Simulation summary

Compound; Space group; Case; Method; Remark; Formation energy E_f [eV]
graphite (carbon); P63/mmc; neutral F_i, supercell size: 36 atoms, reference: pure elements; DFT-LDA; doubtful: it includes the strain energy of another functional's geometry; 0.10
ordered TiGe0.5Si1.5; C2; neutral V_Ti (next to 2 Ge and 8 Si), supercell size: 36 atoms, reference: pure elements; r²SCAN; doubtful: it includes the strain energy of another functional's geometry; 3.78
Ge2Si; C2/m; neutral Ge-on-Si antisite (next to 2 Ge and 2 Si), 36-atom cell, Si-rich; GGA-PBEsol; -; -0.03
YLuTa2O8; C2; neutral Lu_i, supercell size: 24 atoms, reference: pure elements; GGA-PBEsol; -; 3.12